First-principles data

Sc2PtSi [Amm2] by LDA -> incompressibility 124 GPa
SrMg3Cr8F48 [P-1] by r²SCAN+U+rVV10 -> incompressibility 21 GPa
monoclinic W2O2(PO4)(P2O7) [P2_1/c] by r²SCAN+U -> incompressibility 40 GPa
Nb3W2Mo4 [P-3m1] by r2SCAN -> incompressibility 251 GPa
rhombohedral Sc4CoNi2 [R-3m] by r2SCAN -> incompressibility 89 GPa
triclinic FeSc7W12O48 [P1] by r2SCAN -> incompressibility 35 GPa
Y2PS [R-3m] by r²SCAN+rVV10 -> incompressibility 95 GPa
orthorhombic Hf3CuO [Cmcm] by r2SCAN -> incompressibility 170 GPa
rhombohedral Ac6IrO12 [R-3] by r2SCAN -> incompressibility 116 GPa
Ag16Cu8NiO4(PO4)7 [P1] by r2SCAN -> incompressibility 80 GPa
orthorhombic Cu5Ge2 [Cmcm] by r2SCAN -> incompressibility 127 GPa
orthorhombic Mn2Ir [Cmmm] by r2SCAN -> incompressibility 166 GPa